DFT results

Compound, Symmetry, Case, Functional, Remark, Result
scheelite-type barium molybdate, -, -3% uniaxial deformation along [100], PBEsol, doubtful, electron effective mass m* 2.40 m_e
Ag3NbSe2Te2, Fmm2, with the lattice vectors of K3NbSe2Te2, HSE06, -, calculated electronic band gap 1.9 eV
CsRbCd2Bi2, P4mm, -, PBEsol, -, lowest optical phonon frequency at Γ (imaginary shown as negative) 24.78 cm^-1
Zr2CrMnCo2, Cmcm, -, PBEsol, doubtful, lowest optical phonon frequency at Γ (imaginary shown as negative) 80.44 cm^-1
Pb7Se3Te4, R-3m, R-3m order with 29% unlike pairs, HSE06, -, calculated electronic band gap 1.0 eV
MgZn3S2Se2, Pmm2, -, r2SCAN, -, calculated electronic band gap 2.4 eV
Sr2SiS4, P21/m, -, r2SCAN, -, formation energy per atom -1.8 eV/atom
As4GeS8, F-43m, at 1.5 gigapascals, r2SCAN, -, cell volume per atom 22 Å³ per atom